Simulation summary

| formula | case | method | remark | nuclear quadrupole coupling constant C_Q of ⁶⁷Zn [MHz] |
|---|---|---|---|---|
| amorphous In-Zn oxide (In:Zn = 1:5) | Zn atom (bonded to 4 O at 1.93 to 1.99 Å) (the lower in coupling of 2 such), defect-free, quenched sample 4 | LAK on r²SCAN geometries | such values missed their lab check; a learned potential made the glass | -18.1 |